r2SCAN predicts that V4O (P4/nmm) has a largest atomic moment of 1.62 μB, a magnetisation of 0.00 T and a size of the spin polarisation at Fermi level of 0.00 %.
r2SCAN+rVV10 gives RbNbSeS (P63mc) a shear modulus of 45 GPa and a Young's modulus of 112 GPa.
r2SCANh gives TlAgZn7Be7S16 (P1) a volume of 18 Å³/atom.
r2SCAN+rVV10 predicts that the neutral point defect V_Se in Li4CaLaSbTe2Se (P3m1) has a change of the net moment by a vacancy of 0.00 μB.
r2SCAN+U gives CoHf(BO3)2 (R-3) a calculated least direct gap of 3.83 eV.
r2SCAN predicts that TiTa2CN2 (P63/mmc) has a net magnetic moment of 0.0 μB/atom.
r2SCAN predicts that a Mn7Si2B6(116) slab (I-4m2) has a work function of 4.8 eV.
r2SCAN gives a FeCu2Al2(110) slab (I4/mmm) a work function of 4.8 eV.
r2SCAN+rVV10 predicts that In7AsP6 (Cmc21) has a volume of 26 Å³/atom.
r2SCAN+rVV10 gives TaNF2 (P-6m2) a density of 5.69 g/cm³, an energy above competing phases of 164 meV/atom and a cohesive energy of 6.18 eV/atom.
r2SCAN gives Sr4AgO6 (C2/c) a largest atomic moment of 0.28 μB, a magnetisation of 0.00 T and a lead of parallel spins over the best other order of -3 meV per magnetic atom.
r2SCAN predicts that CuBeP (P4/nmm) has a density of 4.60 g/cm³, an energy above competing phases of 15 meV/atom and a cohesive energy of 3.92 eV/atom.
r2SCAN gives Ge7Si (R3m) a volume of 22 Å³/atom.
r2SCAN predicts that ScCo2Al (Fm-3m) (remark: the magnetic order is undecided) has a largest atomic moment of 0.65 μB, a magnetisation of 0.00 T, a size of the spin polarisation at Fermi level of 0.00 % and a lead of parallel spins over the best other order of -1 meV per magnetic atom.
r2SCAN predicts that Ca2HfO4 (P-62m) has a formation energy of -3.5 eV/atom.
r2SCAN gives a Mg8Hg4Ti8O11(0001) slab (R-3m) a surface energy of 0.3 J/m2.
r2SCAN predicts that Y3Ge5 (P-62c) has a bulk modulus of 82 GPa.
r2SCAN+rVV10 gives a Cs4AsF3(151) slab (Cmcm) a surface energy of 0.2 J/m2.
r2SCAN predicts that AgTiO2F perovskite has a density of 5.98 g/cm³, an energy above competing phases of 99 meV/atom and a cohesive energy of 5.20 eV/atom.
r2SCAN, with faces that a learned potential relaxed and DFT didn't predicts that La3NbO7 (Pnma) has a formation energy of a 5 nm particle, from slabs that a learned potential relaxed and DFT didn't of -3.433 eV per atom.
r2SCAN predicts that a Cd9In14GeS32(01-15) slab (R3m) has a surface energy of 0.5 J/m2.
r2SCAN+rVV10 predicts that Fr2CaAt4 (I4/mmm) has a volume of 55 Å³/atom.
PBEsol predicts that LaAs2 (P21/c) has a formation energy of -1.1 eV/atom.
r2SCAN predicts that TaMo5HTe6I2 (P31) (remark: without spin-orbit coupling) has a calculated band gap of 0.1 eV.